Calculated properties

We ran r2SCAN meta-GGA on a Zr-for-Y substitution (site 2 of 2) in LaY₄Cu₅ (P4/mmm) (on 1 of 16 sublattice sites) and found that its substitution energy E_sub is 0.33 eV.
We ran MACE-MPA-0 (machine-learned potential) on a Sb-for-Ge substitution in Pt₂Ge (I4/mmm) (on 1 of 8 sublattice sites) and found that its substitution energy E_sub is 0.63 eV.
When PbCd3Se4 (I-42m) is calculated with r2SCAN meta-GGA, the stiffness matrix element C33 is 52.70 GPa, the stiffness matrix element C44 is 3.29 GPa, the ν (Hill average) is 0.448, the speed of sound (longitudinal, polycrystalline) is 3.054 km/s, the v_t (polycrystal) is 0.941 km/s and the θ_D from the mean sound velocity is 101.1 K.
We ran HISS on the (010) face of CuBSSe (Cc) (d_slab = 3.6 Å) and found that its IP is 6.71 eV.
When a Nb-for-Hf substitution in HfZr₂SnSe₈ (P3̄m1) (on 1 of 4 sublattice sites) is calculated with r2SCAN meta-GGA, the calculated HOMO-LUMO gap is 0.000 eV.
We ran r2SCAN meta-GGA on a neutral Ne interstitial in MgV2O6 (C2/m) (54-atom cell, from the pure elements) and found that its defect formation energy is 0.16 eV.
We ran MS0 on the (001) surface of PdAu2Al6 (Immm) (12.6 Å film) and found that its calculated E_gap is 0.00 eV.
We ran DFT-LDA on a two-dimensional structure of TaNi₂S₃ (P2₁/m) (layer count 2) and found that its calculated E_gap is 0.00 eV.
When Sc₆Se₅S (C2/m) is calculated with r2SCAN-L (remark: doubtful: it includes the strain energy of another functional's geometry), the E_f is -1.78 eV atom⁻¹.
When the (100) surface of Ca4Rh2Zn3 (C2/m) (14.5 Å film) is calculated with DFT-LDA (remark: doubtful: it includes the strain energy of another functional's geometry), the surface energy is 0.79 J m⁻².
When MgHfPtZn (F4̄3m) is calculated with r2SCAN meta-GGA, the electronic density of states near the Fermi level (within about 0.2 eV) is 0.426 states/eV per atom and the mean carrier speed at the Fermi energy is 4.558 10⁵ m/s.
When a Ge-for-Ag substitution in AgNCO (P2₁/m) (on 1 of 8 sublattice sites) is calculated with rVV10, the net spin magnetization integrated over the cell is 1 Bohr magnetons and the highest spin magnetic moment among all atomic sites is 0.180 Bohr magnetons.
We ran DFT (PBEsol) on BaNiSn (P213) and found that its average volume per atom is 26.8 Å³/atom.
We ran LAK on the (101) surface of Rb2PdI6 (I4/m) (12.7 Å film) and found that its electron affinity is 5.12 eV.
We ran r2SCAN meta-GGA on a Ga-for-Al substitution in ZrIn₂Al (I4/mmm) (on 1 of 9 sublattice sites) and found that its lattice parameter a is 4.134 angstrom, its c lattice constant is 9.658 angstrom, its doped-site bond distance d_avg, averaged over the 12 nearest neighbours is 3.093 angstrom and its relative change in volume per atom is 0.001 %.
We ran HSE06 hybrid DFT on CeRu₂P₂ (I4/mmm) and found that its calculated E_gap is 0.00 eV.